At the r2SCAN ΔSCF on r2SCAN+rVV10 geometries level, an O atom (bonded to H and C, and to Rh of the surface) of intact adsorbed CF3COOH on Rh(111) (clean surface) (coverage 1.01 per nm²) (remark: its lab check passed, but had no case like this) shows a core-level O 1s binding energy (from the Fermi level, calibrated to one measured line) of 532.36 eV.
According to LAK on r2SCAN geometries, an O atom (bonded to 2 In and 2 Zn at 1.95 to 2.24 Å) in InGaZnO4 in a low-density amorphous state at 5.24 g/cm³ (defect-free, quenched sample 6) (remark: such values missed their lab check; a learned potential made the glass) has a quadrupole coupling C_Q of ¹⁷O of 1.61 MHz.